| crystal | space group | method | undoped Seebeck coefficient with scattering by density of states (600 K) [μV/K] | undoped Seebeck coefficient with scattering by density of states (900 K) [μV/K] |
|---|---|---|---|---|
| Mo$_{2}$WSe$_{4}$S$_{2}$ | P3m1 | HSE06 + spin-orbit coupling | -763 | -567 |